MnPd₅ (space group P-62m); SevenNet-0 (machine-learned potential) (remark: not the ground state); cell volume per atom 15 Å³/atom
Zr₂AuAl₃ (space group R-3m); HSE06; softest optical mode frequency at q = 0 (negative if unstable) 93.49 cm^-1